First-principles data

Formula, Space group, Theory, Remark, Excess enthalpy over a mechanical mixture of Imm2 Ga₆AlAsSb₆ and Imm2 In₆AlAsSb₆ [meV per atom]
In2Ga4AlAsSb6, Cm, hybrid DFT (HSE06), doubtful: it includes the strain energy of another functional's geometry, 6.262